We ran LDA on Rh4S3OCl4 in No. 156 (remark: doubtful: it includes the strain energy of another functional's geometry) and found that its formation energy is -0.69 eV per atom.